{"formula": "orthorhombic Al2CoCu", "sg": "Cmmm, orthorhombic", "case": "Au_Cu (next to 6 Al and 4 Co), 1 in 9", "xc": "LDA", "remark": "doubtful", "density of states N(E) averaged over approximately EF ± 0.4 eV [states/eV per atom]": 0.599}
{"formula": "trigonal Al2C4Mo3Nb3", "sg": "P-3m1, trigonal", "case": "Ti_Mo (6-fold site), 11.1% Ti", "xc": "PBE", "density of states N(E) averaged over approximately EF ± 0.4 eV [states/eV per atom]": 0.426}
{"formula": "monoclinic Bi2InSbTe6", "sg": "Cm, monoclinic", "xc": "vdW-DF-cx", "density of states N(E) averaged over approximately EF ± 0.4 eV [states/eV per atom]": 0.178}
{"formula": "cubic IrSn2", "sg": "Fm-3m, cubic", "xc": "PBE", "density of states N(E) averaged over approximately EF ± 0.4 eV [states/eV per atom]": 0.443}
{"formula": "Li2ZrRh4Bi", "sg": "R-3m", "case": "neutral Li-on-Rh antisite (14-fold site), 32-atom cell", "xc": "PBE", "density of states N(E) averaged over approximately EF ± 0.4 eV [states/eV per atom]": 0.384}
{"formula": "rhombohedral CNTi2", "sg": "R-3m, rhombohedral", "xc": "MS2", "density of states N(E) averaged over approximately EF ± 0.4 eV [states/eV per atom]": 0.299}
{"formula": "A7 antimony", "xc": "PBEsol", "remark": "doubtful", "density of states N(E) averaged over approximately EF ± 0.4 eV [states/eV per atom]": 0.223}
{"formula": "hexagonal C2SiW", "sg": "P6_3mc, hexagonal", "case": "neutral V_Si, 32-atom cell", "xc": "PBE", "density of states N(E) averaged over approximately EF ± 0.4 eV [states/eV per atom]": 0.344}
{"formula": "WTiSi2", "sg": "P-6m2", "case": "Ga substituting for Si, 25% Ga", "xc": "vdW-DF-cx", "density of states N(E) averaged over approximately EF ± 0.4 eV [states/eV per atom]": 0.582}
{"formula": "cubic Hf2Mn", "sg": "Fd-3m, cubic", "case": "Mg_Mn, 1 in 8", "xc": "LDA", "density of states N(E) averaged over approximately EF ± 0.4 eV [states/eV per atom]": 1.008}
{"formula": "tetragonal C3NbTaW", "sg": "I4mm, tetragonal", "case": "neutral Ta_Nb, 30-atom cell", "xc": "PBEsol", "density of states N(E) averaged over approximately EF ± 0.4 eV [states/eV per atom]": 0.345}
{"formula": "triclinic CHf7N7Zr", "sg": "P1, triclinic", "case": "neutral V_N (site 1 of 7), 32-atom cell", "xc": "PBEsol", "density of states N(E) averaged over approximately EF ± 0.4 eV [states/eV per atom]": 0.257}
{"formula": "TaNbN", "sg": "P31m", "case": "neutral N interstitial, 27-atom cell", "xc": "r²SCAN", "density of states N(E) averaged over approximately EF ± 0.4 eV [states/eV per atom]": 0.418}
{"formula": "orthorhombic PbPt10Si2Sn", "sg": "Pmmm, orthorhombic", "case": "neutral Sn_Si, 28-atom cell", "xc": "PBEsol", "density of states N(E) averaged over approximately EF ± 0.4 eV [states/eV per atom]": 0.212}
{"formula": "trigonal MoSe3TaTe", "sg": "P3m1, trigonal", "case": "neutral Mo_Se (site 2 of 3), 24-atom cell", "xc": "rev-vdW-DF2", "density of states N(E) averaged over approximately EF ± 0.4 eV [states/eV per atom]": 0.304}
{"formula": "orthorhombic ordered W0.5Mo0.5Si2", "sg": "Cmme, orthorhombic", "case": "neutral V_W, 36-atom cell", "xc": "optB88-vdW", "density of states N(E) averaged over approximately EF ± 0.4 eV [states/eV per atom]": 0.139}